1. Sn5BaTe6 [C2/m], (010) slab, d_slab = 20.4 Å: r2SCAN+SOC valence band maximum below the vacuum level 4.9 eV
2. MoTaSe2Te2 [P3m1], substitutional Sb impurity at the Te site (site 1 of 4), substituted fraction x = 1/12: SevenNet-l3i5 (machine-learned potential) (remark: doubtful: it includes the strain energy of another functional's geometry) ΔE_sub 0.5 eV
3. Sn3AuCa3Ge2 [P31m], substitutional Na impurity at the Ca site, substituted fraction x = 1/9: r²SCAN DOS within ~0.4 eV of EF 0.365 states/eV per atom
4. In2Pd8La [P-1], (010) slab, d_slab = 6.2 Å: HSE (remark: doubtful) DOS within ~0.2 eV of EF 0.241 states/eV per atom
5. TlPd2Se3 [P-3m1], substitutional Co impurity at the Pd site (6-fold site), substituted fraction x = 1/12: r²SCAN (remark: doubtful) calculated occupied-unoccupied gap 0.000 eV
6. Ag3Cu3La2Sr [P-62m]: AM05 (remark: doubtful: it includes the strain energy of another functional's geometry) mixing enthalpy with respect to P6/mmm SrLa2Cu6 and P6/mmm SrLa2Ag6 19.75 meV per atom
7. Ca2KRbSb2 [P4mm]: HSE calculated energy gap 2.1 eV
8. Sc4Pd2Al [R-3m], (0001) surface, 7.3 Å film: r²SCAN vacuum work function 2.7 eV